Calculated properties

## α-cristobalite SiO2(101) with 4.9 single silanols per nm², band of the symmetric Si-C stretch of CH3 bonded to Si (mixed with the symmetric Si-O stretch of O bonded to two Si; one mode per cell) at the reacting site before the step O-SiMe3* + SiH(NMe2)3 → O-SiH(NMe2)2* + SiMe3(NMe2) (earlier: SiMe3(NMe2) binds at O-H and loses NMe2 as HNMe2), 1.6 nm² cell
DFT-PBEsol results
remark: such values missed their lab check in r2SCAN+rVV10; less sure, as it couples to atoms that were held
ω_harm: 586 cm⁻¹

## (0001) surface of β-Si₃N₄ bearing 6.0 NH₂ and 6.0 NH per square nanometer, band of the rock of NH2 bonded to Si (mixed with the motion of the slab's own bonds; Si-N stretch of NH2 bonded to Si; the higher in wavenumber of 2 such; 5 modes per cell) at the reacting site before the step N-MoF5* + N2H4 → N-MoF4(NHNH2)* + HF (earlier: MoF6 binds at N-H and loses F as HF; one surface proton had also moved), 1.5 nm² per periodic cell
rev-vdW-DF2 results
remark: such values missed their lab check in r2SCAN+rVV10
harmonic freq. (intensity-weighted avg.): 850 cm⁻¹